Formula & Symmetry & Case & Functional & Remark & Result \\
\hline
tetragonal EuSrO$_{2}$ & No. 123 & - & DFT-LDA & - & net magnetization 1.7 Bohr magnetons per atom \\
monoclinic PtPdGeSi & No. 6 & - & rev-vdW-DF2 & - & density of electronic states g(E) within roughly 0.2 eV on either side of the Fermi level 0.246 states/eV per atom \\
orthorhombic Au$_{2}$In & No. 38 & -3% isotropic strain within the (001) plane & DFT (PBE) & - & unit-cell edge length a 4.264 Å; cell length b 3.246 Å; unit-cell parameter c 17.42 Å; mass per unit volume 14.01 g/cc; average distance from each atom to its closest neighbor 2.842 Å; shortest Au–neighbor distance in the first coordination shell 2.796 Å \\
orthorhombic ordered AgCl$_{0.6}$I$_{0.4}$ & No. 71 & +2% isotropic strain within the (001) plane & DFT (PBE) & - & average electron effective mass 0.21 m0 \\
TiZrC2 & P4/mmm & - & rev-vdW-DF2 & - & density of electronic states g(E) within roughly 0.2 eV on either side of the Fermi level 0.156 states/eV per atom; ⟨v$_{F}$⟩ 4.818 10⁵ m/s; VRH shear modulus G 169.0 GPa; Hill-averaged Young's modulus 408.9 GPa; C11 454.1 GPa; C12 141.0 GPa \\
MgAs2O6 & P42/mnm & - & MACE-MPA-0 (machine-learned potential) & - & ΔH$_{f}$ -1.7 eV atom⁻¹ \\
monoclinic Na$_{2}$CoF$_{5}$ & No. 15 & - & DFT (r2SCAN) & - & maximum local spin moment 3.230 Bohr magnetons \\
tetragonal Mo$_{5}$B$_{2}$Si & No. 140 & - & DFT (PBE) & - & density of electronic states g(E) within roughly 0.4 eV on either side of the Fermi level 0.617 states/eV per atom \\
cubic cesium lead chloride & - & - & DFT (r2SCAN) & - & calculated bandgap 2.6 eV \\
tetragonal ordered Ba$_{0.5}$Sr$_{0.5}$ZrO$_{3}$ & No. 123 & [100], [001] shear strain component = +1.8% & DFT (r2SCAN) & - & energy relative to the unstrained structure 1.235 meV atom⁻¹; shearing stress (τ) 1.512 GPa \\
LiHP2O6 & R32 & - & PBE+D3 & - & direction-averaged hole mass m$_{h}$ (harmonic mean) 3.065 m0 \\
CrMoN2 & P-3m1 & -1.5% biaxial strain in the (11-20) plane & DFT (PBE) & doubtful & perpendicular strain ε$_{⊥}$ along the (11$\bar{2}$0) normal 1.100 % \\